La-Rh-Pd compound La2Rh2Pd [P4/mbm], (101) slab, 3.4 Å thick by r2SCAN -> work function Φ 2.54 eV
(100) ScCoBN surface [P4/nmm], 9.9 Å thick by HSE06 -> work function Φ 3.83 eV
Ti-Ta-W compound TiTa2W8 [C2/m], (100) slab, 15.6 Å thick by PBEsol -> work function Φ 4.11 eV
V-Cr compound V3Cr2 [I4/mmm], (001) slab, 14.5 Å thick by optB86b-vdW -> work function Φ 4.17 eV